Simulation summary

| Crystal | Case | Theory | Distance between the Ru-Ru neighbours that the load stretches most (at the highest stress) [Å] | Radius of the largest void, to the nearest nucleus (at the highest stress) [Å] | Largest lateral slip between neighbouring atoms (at the highest stress) [Å] |
|---|---|---|---|---|---|
| Σ7 (21-30)[0001] symmetric tilt grain boundary in hcp Ru | tensile test normal to the boundary, 0 K, zero in-plane strain, 54-site bicrystal, min. width 4.3 Å, GB separation 12 Å, 450 eV cutoff, strain defined on the clean bicrystal length | r²SCAN | 4.22 | 2.5 | 0.4 |